First-principles data

Ca6Zn5Ga (space group Cmmm) was studied in r2SCAN meta-GGA, where its nearest-neighbour bond length d(Ca–Zn) equals 3.15 Å and its nearest-neighbour bond length d(Ca–Ga) equals 3.16 Å. Within r2SCAN meta-GGA, Tb2Au5F21 (space group P-1) is found to have a nearest-neighbour bond length d(Au–F) of 1.90 Å and a nearest-neighbour bond length d(Tb–F) of 2.15 Å. Within r2SCAN meta-GGA, Tl3AcOs2O9 (space group P-3m1) is found to have a nearest-neighbour bond length d(Os–O) of 1.85 Å, a nearest-neighbour bond length d(Ac–O) of 2.47 Å and a nearest-neighbour bond length d(Tl–O) of 2.84 Å. Within r2SCAN meta-GGA, Hf2RhGa2 (space group C2/m) is found to have a nearest-neighbour bond length d(Rh–Ga) of 2.46 Å, a nearest-neighbour bond length d(Hf–Rh) of 2.78 Å and a nearest-neighbour bond length d(Hf–Ga) of 2.79 Å.